Computed values

crystal; symmetry; theory; result; measured
GeSbSe; Pnna; r2SCAN+rVV10; "electron mass within layers 0.34 m_e; electron density of states mass 0.79 m_e; effective density of conduction states at 300 K 1.8e+19 per cm³; distance to the next conduction band 0.00 eV; hole mass 1.1 m_e; hole mass within layers 1.1 m_e"; -
NdTe2Se; Cmcm; r2SCAN+rVV10; "colour CIELAB (L*) 79; colour CIELAB (a*) 10; colour CIELAB (b*) 20; colour CIELAB (C*) 22"; -
Cr2TaS6; C2/m; r2SCAN+rVV10; "elastic constant (C11) 45.9 GPa; elastic constant (C12) 17.5 GPa; elastic constant (C13) 41.0 GPa; elastic constant (C22) 139 GPa; elastic constant (C23) 17.1 GPa; elastic constant (C33) 67.6 GPa"; -
Tl2In2TeSe3; Fmm2; r2SCAN+rVV10; "hole mass (along b) 0.22 m_e; hole mass (along c) 0.61 m_e; hole mass (along a) 1.6 m_e"; -
AuGeS; Pmn2_1; r2SCAN; "states at the Fermi level per eV per atom of its element (Au 5d) 0.24; states at the Fermi level per eV per atom of its element (Ge 4s) 0.17; states at the Fermi level per eV per atom of its element (Ge 4p) 0.26; states at the Fermi level per eV per atom of its element (S 3p) 0.36"; -
La2In3SnTe6; C2/m; r2SCAN+rVV10; "electrons per atom (filled shells, La 5d) 1.9; electrons per atom (filled shells, La 4f) 0.2; band centre from the Fermi level (filled shells, La 4f) -1.69 eV; electrons per atom (filled shells, In 5s) 1.7; band centre from the Fermi level (filled shells, In 5s) -3.49 eV; electrons per atom (filled shells, In 5p) 1.3"; -
Rb2Tb2ZrS6; C2/m; r2SCAN+rVV10 shifted to the HSE06 gap; "refractive index at 589 nm (perpendicular to the ab plane) 2.22; refractive index at 589 nm (along a) 2.44; refractive index at 589 nm (along b) 2.45"; -
BaPtAs2; P2/m; r2SCAN+rVV10; states at Fermi level with spin-orbit coupling 0.11 per eV per atom; -
GeSiS4; I-4; r2SCAN; distance to the next valence band 0.19 eV; -
Pb4(BO3)2(SO4); P2_1/c; r2SCAN shifted to the HSE06 gap; "refractive index at long wavelengths 1.98; electronic permittivity 3.92; refractive index at 589 nm 2.03; birefringence at long wavelengths 0.059; birefringence at 589 nm 0.071; Abbe number 28"; -
MgAs4; P2_1/c; r2SCAN; "shear modulus 30.9 GPa; Young's modulus 77.0 GPa; Poisson ratio 0.24; density 4.59 g/cm³; hydrostatic bulk modulus 49.7 GPa; universal anisotropy index 0.38"; MgAs4 (P41212): density = 4.62 g/cm³
SrAg2SnBr6; R-3; r2SCAN+rVV10; distance to the next valence band 0.42 eV; -
Ta2Mo4Ga3C3; C2/c; r2SCAN; states at the Fermi level 0.62 per eV per atom; -
Y2Pd2Bi; P4/mbm; r2SCAN; "interband ε2 (3 eV) 14; interband ε2 (5 eV) 8.0"; -
Ca2PCl; C2/c; r2SCAN + spin-orbit coupling; "valence spin splitting 0.00 meV; valence spin splitting coefficient α 0.00 eV Å; conduction spin splitting 0.00 meV; conduction spin splitting coefficient α 0.00 eV Å"; -
Hf2Ni2Sn; Cmmm; r2SCAN; "unscreened plasma energy of free electrons 4.55 eV; least unscreened plasma energy over polarisations 2.69 eV; lowest plasmon 17.00 eV; sunlight absorbed by an opaque piece 45 %; daylight through a 10 nm film 28 %; width of hyperbolic range 0.00 eV"; -
La3PdC; C2/m; r2SCAN; formation energy -0.42 eV per atom; -
Sc2Ni2Ga; Cmmm; r2SCAN; "mean Bader basin volume (Sc) 11.2 Å³; mean Bader basin volume (Ni) 17.2 Å³; mean Bader basin volume (Ga) 23.5 Å³"; -
Ti2Mo; Pnma; r2SCAN; "plasma frequency 2.86 eV; rms Fermi velocity 2.11 ×10⁵ m/s; resistivity times mean free path 14.2 ×10⁻¹⁶ Ω m²; lowest plasma frequency 2.67 eV; highest plasma frequency 2.99 eV; resistivity times mean free path along best axis 13.1 ×10⁻¹⁶ Ω m²"; -
CaTi4N6; Cmcm; r2SCAN; "electron mass (along a) 0.64 m_e; electron mass (along b) 1.4 m_e; electron mass (along c) 2.0 m_e"; -
K3TbSi3O8(OH)2; Pnma; r2SCAN; "electrons per atom (filled shells, Si 3p) 0.9; band centre from the valence band top (filled shells, Si 3p) -3.72 eV; electrons per atom (filled shells, O 2p) 5.1; band centre from the valence band top (filled shells, O 2p) -2.06 eV"; -
Sr2Pt3AgIn4; P-4m2; r2SCAN; "width of hyperbolic range 0.00 eV; mean interband ε2 from 800 to 2500 nm 41"; -
YMg9Cu3; C2/m; r2SCAN; "mean Bader basin volume (Y) 21.0 Å³; mean Bader basin volume (Mg) 10.6 Å³; mean Bader basin volume (Cu) 46.2 Å³"; -
Cs3Pb2Cl4F3; Imm2; r2SCAN+rVV10; "mean Bader charge (Cs) 0.88 e; mean Bader charge (Pb) 1.46 e; mean Bader charge (Cl) -0.78 e; mean Bader charge (F) -0.82 e"; -